tetragonal FeRh2Co (I-4m2, #119) was studied in DFT (PBEsol), where its density of states within about 0.2 eV of the Fermi energy equals 1.416 states/eV per atom, its mean Fermi velocity ⟨v_F⟩ equals 2.551 10⁵ m/s, its spin polarization near E_F equals 10.71 %, its Hill shear modulus equals 114.9 GPa, its E_VRH equals 294.2 GPa and its elastic stiffness coefficient c11 equals 315.0 GPa. Within hybrid DFT (HSE06), tetragonal TaCo8 (I4/mmm, #139) is found to have a density of states within about 0.2 eV of the Fermi energy of 0.387 states/eV per atom, a spin polarization near E_F of -0.10 % and a maximum site-projected spin moment of 1.960 μB.